Simulation summary

Calculations on pyridine adsorbed on fluorinated anatase TiO2(001), with 4.7 terminal F per nm² (coverage 0.78 per nm², intact) with r2SCAN+rVV10 (remark: the real surface's reconstruction is left out) yield a shortest bond from adsorbate N to surface Ti of 2.16 Å.
With rev-vdW-DF2, we obtain for SiF2N(CH3)2 adsorbed on Si/Ti-terminated Ti5Si3(0001) (remark: the program warned about an electronic state) a shortest N–Ti bond length between adsorbate and surface of 2.30 Å, a shortest Si–Ti bond length between adsorbate and surface of 2.60 Å, a shortest F–Ti bond length between adsorbate and surface of 2.32 Å, a longest C-N bond length in the adsorbate of 1.49 Å, a N–Si bond length in the adsorbate of 1.80 Å and a longest Si-F bond length in the adsorbate of 1.68 Å.